{"formula": "Si2CGe", "sg": "R3m", "case": "neutral antisite carbon on the germanium sublattice, 28-atom supercell, referenced to the pure elements", "xc": "GGA-PBE", "ΔE_f [eV]": 4.2}
{"formula": "hexagonal tungsten mononitride", "sg": "P-6m2", "case": "nitrogen-site carbon, 1 out of 18", "xc": "LAK", "D(E) averaged from about 0.4 eV below to about 0.4 eV above E_F [states/eV per atom]": 0.481}
{"formula": "Ni8Ag2Cu2Sn3Sb", "sg": "I4/mmm", "xc": "LDA", "ΔH_f [eV per atom]": -0.1}
{"formula": "TaNb2VO8", "sg": "C222", "xc": "GGA-PBEsol", "V/N [Å³/atom]": 12}